Computed values

crystal  symmetry  case  theory  result  observed
BrH₄K₅  Immm  lattice fixed to that of K₅H₄Cl  HSE06  calculated smallest direct gap 4.704 eV  -
HfTe₆TiZr  P3m1  -  HSE12s+SOC  density of states within about 0.2 eV of the Fermi level 0.228 states/eV per atom  -
lead(II) metasilicate  Pm3̄m  -  r2SCAN  lattice constant a 3.710 Å; density 9.210 g/cm³; mean distance to the nearest neighbour 2.009 Å; shortest distance from Si to its first shell of neighbours 1.855 Å; longest distance from Si to its first shell of neighbours 1.855 Å  PbSiO3 (phase not stated): density = 6.49 g/cm³ (given as specific gravity)
SiC  Ama2  -  HISS  density of states within about 0.4 eV of the Fermi level 0.126 states/eV per atom  -